ZnCd₂Te₃ [Cc] by r²SCAN+rVV10 and r²SCAN (remark: signs depend on the cell's orientation) -> piezoelectric strain coefficient (d31) -0.8 pC/N, piezoelectric strain coefficient (d32) -0.5 pC/N, piezoelectric strain coefficient (d33) 1.4 pC/N, piezoelectric strain coefficient (d35) 0.1 pC/N